## amorphous ternary oxide containing indium and gallium in a mole ratio of 2 to 1, Ga atom (bonded to 4 O; 2.64 Å from the defect) at interstitial H (charge +1; as a hydroxyl; nearest metals In at 2.5 Å, In at 2.6 Å, Ga at 2.6 Å, In at 3.0 Å and In at 3.3 Å)
DFT-r2SCAN results
remark: not checked against measurements; a learned potential made the glass; without the cell's charged background, about 0.2 eV higher per unit of positive charge; with the core hole its sign may differ
initial-state chemical shift of the Ga 1s binding energy from its mean in the defect-free film: -0.28 eV
Ga 1s BE shift (initial state only, same atom, defective minus pristine): 0.07 eV

## amorphous Ga2O3, Ga atom (bonded to 5 O; 3.53 Å from the defect) at interstitial H (charge -1; as H on metal; nearest metals Ga at 1.7 Å, Ga at 1.9 Å, Ga at 2.8 Å, Ga at 3.2 Å and Ga at 3.3 Å)
DFT-r2SCAN results
remark: not checked against measurements; a learned potential made the glass; usually not the lowest form at this charge; without the cell's charged background, about 0.2 eV higher per unit of positive charge; with the core hole its sign may differ
initial-state chemical shift of the Ga 1s binding energy from its mean in the defect-free film: -0.03 eV
Ga 1s BE shift (initial state only, same atom, defective minus pristine): -0.11 eV

## amorphous ternary oxide containing indium and gallium in a mole ratio of 1 to 5, Ga atom (bonded to 4 O; 3.64 Å from the defect) at an O vacancy holding one H (charge +1; as H on metal; the missing O was bonded to 1 In and 2 Ga; nearest metals Ga at 1.6 Å, Ga at 2.0 Å, In at 2.5 Å, Ga at 3.3 Å and Ga at 3.6 Å)
DFT-r2SCAN results
remark: not checked against measurements; a learned potential made the glass; without the cell's charged background, about 0.2 eV higher per unit of positive charge; with the core hole its sign may differ
initial-state chemical shift of the Ga 1s binding energy from its mean in the defect-free film: 0.09 eV
Ga 1s BE shift (initial state only, same atom, defective minus pristine): 0.38 eV

## amorphous InGaZnO_x (In/Ga/Zn molar ratio 2/3/1), Ga atom (bonded to 4 O; to 5 O without the defect; 2.08 Å from the defect) at an O vacancy with one H 5.5 Å away (charge +1; as H on metal; the missing O was bonded to 1 In and 2 Ga; the metals nearest to the vacant site are Ga at 1.8 Å, Ga at 2.1 Å, In at 2.3 Å, Ga at 2.8 Å and Ga at 3.3 Å)
DFT-r2SCAN results
remark: not checked against measurements; a learned potential made the glass; without the cell's charged background, about 0.2 eV higher per unit of positive charge; with the core hole its sign may differ
initial-state chemical shift of the Ga 1s binding energy from its mean in the defect-free film: 0.11 eV
Ga 1s BE shift (initial state only, same atom, defective minus pristine): -0.01 eV

## amorphous ternary oxide containing indium and gallium in a mole ratio of 1 to 1, Ga atom (bonded to 4 O; 3.83 Å from the defect) at interstitial H (charge +1; as a hydroxyl; nearest metals In at 2.4 Å, Ga at 2.4 Å, Ga at 2.5 Å, In at 2.6 Å and In at 3.8 Å)
DFT-r2SCAN results
remark: not checked against measurements; a learned potential made the glass; without the cell's charged background, about 0.2 eV higher per unit of positive charge; with the core hole its sign may differ
initial-state chemical shift of the Ga 1s binding energy from its mean in the defect-free film: -0.01 eV
Ga 1s BE shift (initial state only, same atom, defective minus pristine): 0.10 eV

## amorphous InGaZnO_x (In/Ga/Zn molar ratio 3/2/1), Ga atom (bonded to 4 O; 3.67 Å from the defect) at an O vacancy holding one H (charge -1; as H on metal; the missing O was bonded to 1 In, 1 Ga and 1 Zn; nearest metals In at 1.9 Å, Ga at 2.0 Å, Zn at 2.4 Å, In at 2.5 Å and Ga at 3.0 Å)
DFT-r2SCAN results
remark: not checked against measurements; a learned potential made the glass; it may ionize in a larger cell; metals trap two of the electrons, and in HSE06 such forms are almost never as stable as charge +1; includes a lasting rearrangement of the glass; without the cell's charged background, about 0.2 eV higher per unit of positive charge; with the core hole its sign may differ
initial-state chemical shift of the Ga 1s binding energy from its mean in the defect-free film: -0.31 eV
Ga 1s BE shift (initial state only, same atom, defective minus pristine): 0.06 eV

## amorphous InGaZnO_x (In/Ga/Zn molar ratio 1/2/1), Ga atom (bonded to 5 O; 3.71 Å from the defect) at an O vacancy holding one H (charge +1; as H on metal; the missing O was bonded to 1 In and 2 Zn; nearest metals Zn at 1.9 Å, In at 1.9 Å, Zn at 1.9 Å, Ga at 3.5 Å and Ga at 3.7 Å)
DFT-r2SCAN results
remark: not checked against measurements; a learned potential made the glass; includes a lasting rearrangement of the glass; without the cell's charged background, about 0.2 eV higher per unit of positive charge; with the core hole its sign may differ
initial-state chemical shift of the Ga 1s binding energy from its mean in the defect-free film: -0.12 eV
Ga 1s BE shift (initial state only, same atom, defective minus pristine): 0.26 eV

## amorphous ternary oxide containing gallium and zinc in a mole ratio of 5 to 1, Ga atom (neighbours O at 1.85, 1.90 and 1.92 Å; H at 1.53 Å; nearest metal Zn at 2.90 Å; 1.53 Å from the defect) at an O vacancy holding two H (charge +2; as one H on metal and a hydroxyl; the missing O was bonded to 3 Ga; nearest metals Ga at 1.6 Å, Ga at 2.6 Å, Ga at 3.0 Å, Ga at 3.3 Å and Ga at 3.3 Å)
DFT-r2SCAN results
remark: not checked against measurements; a learned potential made the glass; without the cell's charged background, about 0.2 eV higher per unit of positive charge; with the core hole its sign may differ
initial-state chemical shift of the Ga 1s binding energy from its mean in the defect-free film: 0.24 eV
Ga 1s BE shift (initial state only, same atom, defective minus pristine): 0.13 eV

## amorphous ternary oxide containing gallium and zinc in a mole ratio of 2 to 1, Ga atom (with a share of the trapped electrons; neighbours O at 1.86, 1.99 and 2.04 Å; nearest metal Zn at 2.56 Å; 3.43 Å from the defect) at interstitial H (charge -1; as a hydroxyl; nearest metals Ga at 2.4 Å, Ga at 2.4 Å, Ga at 2.7 Å, Zn at 2.8 Å and Ga at 3.1 Å)
DFT-r2SCAN results
remark: not checked against measurements; a learned potential made the glass; metals trap two of the electrons; includes a lasting rearrangement of the glass; without the cell's charged background, about 0.2 eV higher per unit of positive charge; with the core hole its sign may differ
initial-state chemical shift of the Ga 1s binding energy from its mean in the defect-free film: -0.22 eV
Ga 1s BE shift (initial state only, same atom, defective minus pristine): -0.06 eV

## amorphous ternary oxide containing gallium and zinc in a mole ratio of 1 to 2, Ga atom (bonded to 4 O; 3.58 Å from the defect) at interstitial H (charge -1; as a hydroxyl; nearest metals Ga at 2.5 Å, Zn at 2.6 Å, Zn at 2.7 Å, Zn at 2.8 Å and Ga at 2.8 Å)
DFT-r2SCAN results
remark: not checked against measurements; a learned potential made the glass; metals trap two of the electrons, and in HSE06 such forms are almost never as stable as charge +1; without the cell's charged background, about 0.2 eV higher per unit of positive charge; with the core hole its sign may differ
initial-state chemical shift of the Ga 1s binding energy from its mean in the defect-free film: 0.46 eV
Ga 1s BE shift (initial state only, same atom, defective minus pristine): 0.01 eV

## amorphous ternary oxide containing gallium and zinc in a mole ratio of 1 to 1, Ga atom (bonded to 4 O; 3.44 Å from the defect) at an O vacancy (charge 0; the missing O was bonded to 2 Ga and 1 Zn; nearest metals Zn at 1.4 Å, Ga at 1.7 Å, Ga at 3.0 Å, Ga at 3.1 Å and Ga at 3.4 Å)
DFT-r2SCAN results
remark: not checked against measurements; a learned potential made the glass; with the core hole its sign may differ
initial-state chemical shift of the Ga 1s binding energy from its mean in the defect-free film: 0.37 eV
Ga 1s BE shift (initial state only, same atom, defective minus pristine): 0.15 eV

## amorphous ternary oxide containing indium and gallium in a mole ratio of 3 to 1, Ga atom (bonded to 6 O; 2.46 Å from the defect) at interstitial H (charge +1; as a hydroxyl; nearest metals Ga at 2.5 Å, In at 2.5 Å, Ga at 2.7 Å, In at 2.7 Å and Ga at 3.0 Å)
DFT-r2SCAN results
remark: not checked against measurements; a learned potential made the glass; includes a lasting rearrangement of the glass; without the cell's charged background, about 0.2 eV higher per unit of positive charge; with the core hole its sign may differ
initial-state chemical shift of the Ga 1s binding energy from its mean in the defect-free film: -0.11 eV
Ga 1s BE shift (initial state only, same atom, defective minus pristine): -0.13 eV

## amorphous ternary oxide containing indium and gallium in a mole ratio of 1 to 2, Ga atom (bonded to 4 O; to 5 O without the defect; 2.34 Å from the defect) at an O vacancy holding one H (charge -1; as H on metal; the missing O was bonded to 2 In and 2 Ga; nearest metals In at 1.8 Å, Ga at 2.0 Å, In at 2.1 Å, Ga at 2.5 Å and Ga at 3.7 Å)
DFT-r2SCAN results
remark: not checked against measurements; a learned potential made the glass; metals trap two of the electrons, and in HSE06 such forms are almost never as stable as charge +1; without the cell's charged background, about 0.2 eV higher per unit of positive charge; with the core hole its sign may differ
initial-state chemical shift of the Ga 1s binding energy from its mean in the defect-free film: 0.12 eV
Ga 1s BE shift (initial state only, same atom, defective minus pristine): -0.05 eV

## amorphous In-Ga-Zn oxide (In:Ga:Zn = 2:1:3), Ga atom (neighbours O at 1.85, 1.93, 1.94 and 2.05 Å; H at 1.65 Å; nearest metal Zn at 2.70 Å; 1.65 Å from the defect) at interstitial H (charge -1; as H on metal; nearest metals Ga at 1.6 Å, In at 1.9 Å, Zn at 2.7 Å, Zn at 3.0 Å and Ga at 3.2 Å)
DFT-r2SCAN results
remark: not checked against measurements; a learned potential made the glass; usually not the lowest form at this charge; without the cell's charged background, about 0.2 eV higher per unit of positive charge; with the core hole its sign may differ
initial-state chemical shift of the Ga 1s binding energy from its mean in the defect-free film: -0.11 eV
Ga 1s BE shift (initial state only, same atom, defective minus pristine): 0.09 eV

## amorphous InGaZnO4 generated with a cooling rate of 3 K/ps, Ga atom (with a share of the trapped electrons; neighbours O at 1.83, 1.84 and 1.93 Å; nearest metal Ga at 2.35 Å; 1.66 Å from the defect) at an O vacancy holding one H (charge -1; as H on metal; the missing O was bonded to 3 Ga; nearest metals Ga at 1.7 Å, Ga at 2.0 Å, Ga at 2.2 Å, Ga at 3.0 Å and Zn at 3.3 Å)
DFT-r2SCAN results
remark: not checked against measurements; a learned potential made the glass; metals trap two of the electrons, and in HSE06 such forms are almost never as stable as charge +1; without the cell's charged background, about 0.2 eV higher per unit of positive charge; with the core hole its sign may differ
initial-state chemical shift of the Ga 1s binding energy from its mean in the defect-free film: -0.11 eV
Ga 1s BE shift (initial state only, same atom, defective minus pristine): -0.17 eV

## amorphous InGaZnO_x (In/Ga/Zn molar ratio 1/4/1), Ga atom (bonded to 4 O; 3.12 Å from the defect) at an O vacancy holding one H (charge -1; as H on metal; the missing O was bonded to 1 In, 1 Ga and 1 Zn; nearest metals Ga at 1.5 Å, In at 1.8 Å, Zn at 2.3 Å, In at 3.4 Å and Ga at 3.6 Å)
DFT-r2SCAN results
remark: not checked against measurements; a learned potential made the glass; metals trap two of the electrons, and in HSE06 such forms are almost never as stable as charge +1; without the cell's charged background, about 0.2 eV higher per unit of positive charge; with the core hole its sign may differ
initial-state chemical shift of the Ga 1s binding energy from its mean in the defect-free film: -0.31 eV
Ga 1s BE shift (initial state only, same atom, defective minus pristine): -0.14 eV